Relaxed structures from a DFT study of interstitial Cu at the As core of the perfect 60° dislocation in AlAs (F-43m)

They can include metastable forms and reference structures, such as a clean host or a free molecule. Learned potentials proposed many of the starting structures, and made any amorphous part.

The defect in the dipole's cell (Al288As288Cu, charge -1), relaxed in r2SCAN:
577
Lattice="18.933 -19.7561 -0.9002 22.6942 19.7561 0.4501 0 0 16.0645" pbc="T T T"
As 24.802 -0.429 -0.278
As 23.034 -3.707 -0.021
Al 18.356 -2.906 -0.02
Al 25.344 -2.852 -0.023
Al 23.199 -6.167 0.117
As 16.131 -3.809 0.126
As 30.379 -3.409 0.123
As 20.651 -16.873 0.214
Al 23.017 -16.029 0.21
As 23.194 -13.562 0.23
Al 25.55 -12.756 0.235
As 25.619 -10.268 0.207
Al 20.939 -9.46 0.217
Al 27.963 -9.42 0.233
As 20.891 -6.999 0.155
As 27.98 -6.906 0.165
Al 16.301 -6.241 0.247
Al 30.322 -5.967 0.218
Al 16.117 -16.065 0.273
As 16.28 -13.607 0.339
Al 18.582 -12.762 0.271
As 18.636 -10.305 0.277
Al 14.068 -9.513 0.413
As 14.033 -7.083 0.448
Al 32.945 -2.761 0.403
As 11.185 -0.541 0.356
As 11.778 -10.307 0.537
Al 11.658 -2.995 0.546
As 33.717 -0.406 0.606
As 40.479 -0.438 0.596
Al 36.044 0.404 0.6
Al 9.475 -6.366 0.66
As 7.154 -7.049 0.756
As 9.474 -3.967 0.79
As 36.516 2.842 0.791
Al 5.164 -2.844 0.905
Al 34.473 7.031 0.919
Al 32.143 3.951 0.99
As 32.157 6.358 1.03
As 5.732 -0.422 1.091
Al 1.212 0.447 1.056
Al 8.138 0.354 1.103
As 8.806 2.764 1.12
Al 29.846 10.285 1.137
Al 30.325 0.868 1.243
As 29.86 3.251 1.223
Al 11.296 3.443 1.179
As 11.315 5.997 1.188
As 13.67 9.443 1.216
As 27.539 9.52 1.246
As 25.325 6.181 1.324
Al 13.651 6.921 1.269
Al 27.578 7.089 1.251
As 20.675 9.431 1.329
Al 16.019 10.268 1.291
Al 22.984 10.28 1.313
As 23.047 12.743 1.336
As 16.091 12.754 1.286
Al 18.45 13.564 1.339
Al 25.349 13.615 1.305
As 16.205 2.78 1.374
Al 18.528 3.651 1.432
Al 25.483 3.726 1.385
As 18.393 6.122 1.353
Al 20.709 6.964 1.36
As 18.66 16.03 1.392
As 25.538 16.07 1.38
Al 21.033 16.882 1.412
As 23.224 2.857 1.471
As 14.483 -0.735 1.585
Al 16.654 0.323 1.597
As 21.359 -0.443 1.705
As 28.273 -0.342 1.714
Al 23.633 0.416 1.703
As 19.538 -3.726 2.015
As 26.631 -3.643 2.024
Al 21.817 -2.878 1.961
As 24.408 -6.971 2.138
Al 28.971 -2.714 2.051
Al 19.534 -16.04 2.233
Al 22.041 -12.74 2.241
As 22.106 -10.273 2.226
As 29.123 -10.324 2.248
Al 24.434 -9.445 2.207
Al 19.718 -6.181 2.161
Al 26.736 -6.116 2.151
Al 14.995 -3.03 2.18
As 17.209 -16.907 2.27
As 19.717 -13.581 2.273
Al 17.492 -9.491 2.296
As 17.443 -7.044 2.261
As 31.486 -6.891 2.25
Al 15.17 -12.766 2.364
As 15.202 -10.324 2.407
Al 33.871 -6.141 2.391
As 34.045 -3.669 2.434
Al 12.861 -6.309 2.469
As 12.772 -3.896 2.493
Al 36.475 -2.871 2.506
Al 32.543 0.664 2.52
Al 10.618 -9.556 2.569
As 10.597 -7.149 2.642
As 37.062 -0.454 2.624
Al 39.417 0.412 2.626
Al 6.052 -6.214 2.785
Al 8.445 -3.098 2.836
Al 35.465 3.753 2.814
As 6.136 -3.777 2.89
As 33.183 3.019 2.945
As 35.572 6.189 2.905
As 9.023 -0.727 3.11
As 2.305 -0.407 3.055
Al 4.673 0.449 3.102
As 5.226 2.879 3.114
Al 7.651 3.642 3.137
As 7.777 6.13 3.143
Al 31.01 7.088 3.071
As 30.986 9.504 3.125
As 12.649 2.688 3.198
Al 10.155 6.907 3.185
Al 12.51 10.337 3.206
Al 14.973 3.618 3.347
Al 28.788 3.885 3.298
As 14.875 6.109 3.295
As 28.718 6.312 3.251
Al 17.21 6.952 3.348
Al 24.172 6.997 3.333
As 17.191 9.431 3.307
As 24.123 9.455 3.314
Al 19.523 10.261 3.335
Al 26.401 10.333 3.255
As 19.596 12.729 3.345
As 26.438 12.771 3.299
Al 13.137 0.207 3.374
As 26.602 2.905 3.416
As 21.882 6.152 3.374
Al 21.925 13.575 3.351
As 22.138 16.036 3.41
Al 24.471 16.918 3.404
As 19.756 2.847 3.465
Al 22.047 3.693 3.458
As 17.886 -0.461 3.667
As 24.856 -0.417 3.744
Al 20.154 0.401 3.674
Al 27.111 0.498 3.688
As 23.04 -3.7 3.997
Al 18.359 -2.887 4.005
Al 25.352 -2.848 3.993
Al 23.202 -6.162 4.133
As 30.36 -3.423 4.13
As 20.658 -16.873 4.231
Al 23.023 -16.032 4.225
As 23.197 -13.565 4.246
Al 25.554 -12.762 4.245
As 25.619 -10.273 4.22
Al 20.938 -9.459 4.234
Al 27.964 -9.428 4.24
As 20.894 -6.996 4.175
As 27.977 -6.914 4.176
Al 30.316 -5.973 4.227
As 16.148 -3.822 4.183
Al 16.102 -16.069 4.288
Al 18.578 -12.764 4.289
As 18.635 -10.306 4.299
Al 16.288 -6.252 4.283
As 16.275 -13.611 4.358
Al 14.06 -9.518 4.432
Al 32.898 -2.747 4.42
As 11.135 -0.641 4.372
As 14.016 -7.089 4.456
Al 11.635 -3.027 4.488
As 11.77 -10.323 4.556
As 40.514 -0.446 4.616
As 33.509 -0.338 4.564
Al 35.922 0.418 4.605
Al 9.458 -6.379 4.673
As 7.139 -7.056 4.772
As 9.454 -3.991 4.802
As 36.491 2.841 4.802
Al 5.167 -2.839 4.922
Al 34.463 7.013 4.937
Al 32.149 3.893 5.002
As 32.151 6.31 5.05
As 5.757 -0.424 5.107
Al 8.189 0.349 5.105
Al 1.237 0.445 5.073
As 8.848 2.764 5.133
Al 11.358 3.455 5.192
As 11.328 6.005 5.203
Al 27.56 7.116 5.242
As 13.674 9.451 5.233
Al 29.837 10.284 5.151
As 29.909 3.074 5.28
As 25.319 6.182 5.34
Al 13.661 6.932 5.282
As 20.682 9.442 5.345
As 27.526 9.537 5.251
Al 16.025 10.27 5.306
Al 22.991 10.285 5.328
As 16.098 12.751 5.303
Al 25.353 13.614 5.324
As 16.242 2.833 5.401
Al 25.47 3.727 5.423
As 18.408 6.144 5.371
Al 20.722 6.977 5.378
As 23.05 12.747 5.353
Al 18.456 13.562 5.356
As 18.67 16.024 5.408
As 25.541 16.07 5.4
Al 21.042 16.879 5.429
As 14.415 -0.545 5.512
As 23.212 2.859 5.484
Al 18.56 3.677 5.452
Al 16.66 0.382 5.621
As 21.366 -0.443 5.713
As 28.282 -0.376 5.739
Al 23.634 0.419 5.704
As 19.542 -3.721 6.034
As 26.629 -3.649 6.042
Al 21.82 -2.877 5.979
Al 14.93 -2.923 6.109
Al 28.978 -2.743 6.077
Al 19.531 -16.04 6.243
As 22.105 -10.273 6.242
Al 24.434 -9.447 6.219
As 24.407 -6.973 6.153
Al 19.717 -6.177 6.177
Al 26.734 -6.119 6.163
As 17.205 -16.907 6.281
As 19.716 -13.581 6.289
Al 22.039 -12.74 6.253
As 29.124 -10.314 6.261
Al 17.491 -9.49 6.318
As 17.443 -7.044 6.287
As 31.487 -6.881 6.264
Al 15.172 -12.762 6.383
As 15.201 -10.319 6.426
Al 33.874 -6.134 6.398
As 34.051 -3.66 6.426
Al 30.182 0.921 6.439
Al 12.868 -6.278 6.474
As 12.752 -3.855 6.476
Al 36.48 -2.867 6.514
Al 10.624 -9.539 6.584
As 37.053 -0.446 6.586
Al 39.411 0.414 6.613
As 10.605 -7.129 6.656
Al 32.696 0.64 6.703
Al 6.053 -6.213 6.803
Al 8.45 -3.097 6.845
Al 35.484 3.756 6.842
As 6.14 -3.775 6.909
As 35.575 6.192 6.925
As 33.198 3.034 6.989
As 9.022 -0.72 7.146
As 2.319 -0.405 7.079
Al 4.694 0.448 7.115
As 5.238 2.88 7.127
Al 7.666 3.643 7.136
Al 31.012 7.102 7.075
As 30.993 9.519 7.135
As 12.658 2.739 7.242
Al 28.778 3.975 7.239
As 7.782 6.132 7.154
As 28.703 6.381 7.238
Al 10.157 6.918 7.191
Al 12.511 10.348 7.22
As 14.882 6.13 7.314
As 17.197 9.441 7.325
As 24.126 9.46 7.333
Al 26.409 10.323 7.281
As 26.442 12.765 7.32
Al 13.123 0.278 7.395
As 26.625 2.889 7.42
Al 14.993 3.645 7.369
As 21.891 6.157 7.393
Al 17.219 6.966 7.365
Al 24.18 7.004 7.352
Al 19.529 10.268 7.352
As 19.6 12.734 7.365
Al 21.929 13.578 7.37
As 22.143 16.039 7.432
Al 24.478 16.922 7.421
As 19.769 2.856 7.488
Al 22.058 3.697 7.481
As 17.9 -0.445 7.672
Al 20.174 0.41 7.685
Al 27.059 0.444 7.703
As 24.802 -0.429 7.756
As 23.037 -3.706 8.014
Al 18.349 -2.875 8.011
Al 25.347 -2.851 8.01
Al 23.201 -6.166 8.15
As 16.106 -3.75 8.138
As 20.653 -16.873 8.242
Al 23.019 -16.029 8.23
As 25.621 -10.267 8.232
Al 27.961 -9.408 8.245
As 20.893 -6.996 8.19
As 27.981 -6.898 8.189
Al 30.324 -5.963 8.246
As 30.38 -3.406 8.154
Al 16.116 -16.064 8.308
As 23.195 -13.562 8.256
Al 18.582 -12.762 8.307
Al 25.551 -12.756 8.252
As 18.637 -10.305 8.318
Al 20.939 -9.458 8.25
Al 16.276 -6.198 8.28
As 16.28 -13.605 8.377
Al 14.065 -9.495 8.447
Al 32.946 -2.76 8.435
As 11.135 -0.618 8.398
As 14.016 -7.061 8.467
Al 11.635 -3.002 8.486
As 11.779 -10.303 8.57
As 33.717 -0.405 8.638
As 40.483 -0.437 8.626
Al 36.044 0.405 8.632
Al 9.463 -6.368 8.689
As 7.146 -7.054 8.79
As 9.461 -3.973 8.822
As 36.516 2.842 8.825
Al 5.178 -2.832 8.94
Al 32.143 3.952 9.023
Al 34.473 7.035 8.953
As 5.773 -0.417 9.133
Al 1.218 0.446 9.081
Al 8.208 0.372 9.136
As 32.158 6.359 9.063
As 8.85 2.786 9.152
Al 11.349 3.5 9.207
As 11.324 6.038 9.219
As 13.675 9.466 9.248
Al 29.843 10.282 9.169
Al 30.326 0.87 9.276
As 29.859 3.252 9.256
Al 13.663 6.952 9.296
Al 27.578 7.089 9.284
As 27.537 9.519 9.279
Al 16.027 10.282 9.322
Al 22.994 10.289 9.346
As 16.095 12.765 9.319
Al 25.357 13.621 9.339
As 16.251 2.848 9.421
Al 25.486 3.727 9.418
As 18.413 6.153 9.387
As 25.326 6.182 9.358
Al 20.727 6.982 9.394
As 20.685 9.446 9.362
As 23.055 12.75 9.371
Al 18.455 13.57 9.372
As 18.664 16.035 9.424
As 25.551 16.076 9.418
Al 21.037 16.884 9.444
As 14.453 -0.533 9.474
As 23.226 2.86 9.504
Al 18.569 3.688 9.471
Al 16.691 0.4 9.629
As 21.362 -0.438 9.741
As 28.274 -0.341 9.748
Al 23.637 0.419 9.738
As 19.533 -3.716 10.04
Al 21.816 -2.874 9.992
As 26.634 -3.642 10.056
Al 14.941 -2.908 10.122
Al 28.974 -2.712 10.084
Al 24.438 -9.445 10.235
As 24.412 -6.972 10.169
Al 19.715 -6.173 10.19
Al 26.739 -6.115 10.181
As 17.211 -16.908 10.302
Al 19.536 -16.042 10.261
As 19.721 -13.583 10.304
Al 22.044 -12.74 10.269
As 22.11 -10.274 10.256
As 29.116 -10.28 10.268
Al 17.488 -9.474 10.327
As 17.432 -7.02 10.284
As 31.488 -6.879 10.283
Al 15.169 -12.755 10.398
As 15.199 -10.309 10.441
Al 33.874 -6.135 10.424
Al 12.869 -6.263 10.49
As 12.755 -3.831 10.483
As 34.046 -3.665 10.467
Al 36.476 -2.869 10.538
Al 10.627 -9.54 10.6
Al 32.544 0.666 10.553
As 10.611 -7.128 10.668
As 37.062 -0.452 10.656
Al 39.417 0.413 10.655
Al 6.065 -6.2 10.819
Al 35.465 3.756 10.847
As 6.165 -3.755 10.929
Al 8.48 -3.072 10.87
As 35.574 6.193 10.938
As 33.184 3.021 10.978
As 2.305 -0.404 11.085
Al 4.67 0.459 11.114
As 5.224 2.888 11.137
Al 7.643 3.658 11.144
Al 31.014 7.096 11.104
As 9.009 -0.658 11.232
As 7.772 6.145 11.165
Al 10.132 6.97 11.183
As 30.994 9.514 11.157
Al 12.512 10.354 11.236
Al 13.217 0.359 11.324
As 12.646 2.796 11.256
Al 28.79 3.889 11.331
As 14.884 6.149 11.329
As 28.723 6.317 11.285
As 17.198 9.447 11.34
As 24.129 9.462 11.349
Al 26.409 10.341 11.289
As 26.45 12.782 11.334
As 26.604 2.908 11.45
Al 14.997 3.671 11.38
As 21.888 6.159 11.409
Al 17.224 6.973 11.381
Al 24.179 7.003 11.368
Al 19.53 10.27 11.368
As 19.6 12.736 11.378
Al 21.929 13.58 11.384
As 22.141 16.04 11.443
Al 24.474 16.921 11.434
As 19.769 2.857 11.505
Al 22.06 3.7 11.495
As 17.873 -0.444 11.702
Al 20.154 0.409 11.706
Al 27.112 0.5 11.722
As 24.858 -0.417 11.778
As 23.041 -3.701 12.026
Al 18.359 -2.873 12.028
Al 25.354 -2.849 12.026
As 16.117 -3.753 12.145
As 20.896 -6.997 12.199
As 27.977 -6.906 12.211
Al 23.204 -6.163 12.163
As 30.362 -3.419 12.164
As 20.658 -16.872 12.261
Al 16.105 -16.069 12.318
Al 23.02 -16.027 12.252
As 23.197 -13.561 12.276
Al 18.581 -12.763 12.317
Al 25.552 -12.754 12.274
As 18.638 -10.304 12.322
As 25.62 -10.267 12.252
Al 20.941 -9.46 12.263
Al 27.961 -9.417 12.276
Al 16.283 -6.205 12.297
Al 30.317 -5.968 12.262
As 11.257 -0.629 12.284
As 16.277 -13.609 12.387
Al 14.061 -9.492 12.464
As 14.014 -7.05 12.486
Al 11.677 -3.05 12.537
Al 32.899 -2.745 12.453
As 11.776 -10.311 12.587
As 40.51 -0.446 12.646
As 33.511 -0.337 12.597
Al 35.924 0.419 12.637
Al 9.478 -6.368 12.701
As 7.156 -7.042 12.805
As 9.482 -3.97 12.838
As 36.493 2.842 12.833
Al 5.169 -2.839 12.956
Al 32.151 3.897 13.035
Al 34.467 7.022 12.969
As 5.721 -0.409 13.142
Al 1.23 0.448 13.1
As 32.156 6.316 13.082
Al 8.111 0.402 13.207
As 8.814 2.808 13.164
Al 11.283 3.639 13.179
As 11.296 6.127 13.206
Al 29.846 10.294 13.183
As 29.912 3.077 13.313
Al 13.662 6.956 13.316
Al 27.564 7.122 13.276
As 13.674 9.468 13.267
As 27.534 9.545 13.284
Al 16.027 10.276 13.341
As 16.099 12.756 13.337
As 16.243 2.841 13.425
As 18.406 6.147 13.406
As 25.323 6.185 13.374
Al 20.722 6.978 13.413
As 20.682 9.443 13.379
Al 22.992 10.287 13.362
As 23.052 12.749 13.386
Al 18.457 13.564 13.389
Al 25.355 13.616 13.357
As 18.669 16.025 13.441
As 25.543 16.073 13.432
As 14.407 -0.517 13.488
As 23.216 2.859 13.521
Al 18.567 3.683 13.489
Al 25.473 3.729 13.457
Al 21.04 16.879 13.459
As 21.361 -0.445 13.743
Al 16.667 0.405 13.67
Al 23.632 0.418 13.737
As 28.284 -0.375 13.772
Al 21.818 -2.88 14.006
As 19.538 -3.727 14.053
As 26.63 -3.65 14.077
Al 28.979 -2.742 14.111
As 24.407 -6.974 14.186
Al 19.72 -6.183 14.202
Al 26.735 -6.121 14.201
Al 14.995 -2.944 14.158
As 17.207 -16.907 14.311
Al 19.533 -16.04 14.276
As 19.718 -13.581 14.318
Al 22.042 -12.74 14.287
As 22.107 -10.274 14.273
As 29.12 -10.302 14.302
Al 17.493 -9.488 14.336
Al 24.435 -9.447 14.254
As 17.442 -7.04 14.291
As 31.486 -6.88 14.3
Al 15.173 -12.761 14.41
As 15.202 -10.316 14.449
Al 33.873 -6.134 14.433
Al 12.22 0.463 14.429
Al 12.895 -6.278 14.536
As 12.779 -3.815 14.549
As 34.05 -3.66 14.459
Al 36.479 -2.867 14.547
Al 30.184 0.923 14.471
Al 10.634 -9.528 14.616
As 37.053 -0.446 14.619
Al 39.411 0.414 14.645
As 10.623 -7.111 14.688
Al 32.697 0.641 14.735
Al 6.056 -6.215 14.836
As 6.145 -3.776 14.94
Al 8.455 -3.104 14.881
Al 35.485 3.757 14.873
As 33.2 3.035 15.02
As 35.577 6.193 14.956
As 2.297 -0.405 15.11
Al 31.017 7.11 15.107
As 9.004 -0.729 15.186
Al 4.659 0.46 15.151
As 12.514 2.812 15.151
As 5.224 2.887 15.161
Al 7.643 3.665 15.18
As 7.772 6.147 15.193
Al 10.143 6.937 15.245
As 31.001 9.529 15.168
Al 28.78 3.979 15.272
As 14.85 6.082 15.344
As 28.707 6.386 15.271
Al 12.511 10.349 15.26
Al 26.409 10.323 15.314
Al 14.948 3.577 15.379
As 21.886 6.15 15.426
Al 17.194 6.938 15.4
Al 24.176 7.001 15.384
As 17.184 9.42 15.358
As 24.125 9.458 15.365
Al 19.518 10.255 15.385
As 19.594 12.725 15.397
As 26.444 12.765 15.352
Al 21.923 13.573 15.401
As 19.76 2.844 15.522
As 26.628 2.89 15.454
Al 22.051 3.69 15.515
As 22.136 16.035 15.462
Al 24.468 16.92 15.451
Cu 13.433 -1.299 15.597
As 17.887 -0.474 15.7
Al 20.162 0.397 15.715
Al 27.059 0.444 15.734
